Ba2PI [No. 166], (11-20) face, 9.4 Å thick layer; HSE06; specific surface energy 0.51 J/m^2
MgCd3STe3 [No. 160], (11-20) face, 11.2 Å thick layer; PET-OMat-S (machine-learned potential); specific surface energy 0.20 J/m^2
orthorhombic calcium ferrate(IV), (100) face, 5.3 Å thick layer; r²SCAN+rVV10; specific surface energy 1.14 J/m^2
Ta3Mo2Rh [Cmmm], (010) surface, 13.4 Å film; HSE06 (remark: doubtful: it includes the strain energy of another functional's geometry); specific surface energy 3.59 J/m^2
AgSnCrSe3 [No. 63], (010) face, 7.2 Å thick layer; PET-OMat-S (machine-learned potential); specific surface energy 0.16 J/m^2
NbSn2 [No. 139], (100) face, 7.3 Å thick layer; AM05 (remark: doubtful: it includes the strain energy of another functional's geometry); specific surface energy 1.60 J/m^2
Ta2WMo2 [No. 42], (010) face, 9.1 Å thick layer; PET-MAD-S 1.6 (machine-learned potential); specific surface energy 2.84 J/m^2
MgTi4N5 [Immm], (001) surface, 22.4 Å film; r²SCAN+rVV10; specific surface energy 3.45 J/m^2
CuInSn [No. 216], (110) face, 13.4 Å thick layer; r2SCAN; specific surface energy 0.64 J/m^2
cesium lead bromide [No. 63], (100) face, 4.5 Å thick layer; PBEsol; specific surface energy 0.13 J/m^2
Y2Ga2Se [No. 166], (11-20) face, 8.2 Å thick layer; HSE06 (remark: doubtful: it includes the strain energy of another functional's geometry); specific surface energy 1.23 J/m^2
Mg6SSe5 [No. 12], (010) face, 17.2 Å thick layer; GAM; specific surface energy 0.54 J/m^2